## CaPd2Ge2 [P4/nmm]
r²SCAN results
net magnetic moment μ: 0.00 μB/atom

## CsZn2F5 [Cc]
PBE results
net magnetic moment μ: 0.00 μB/atom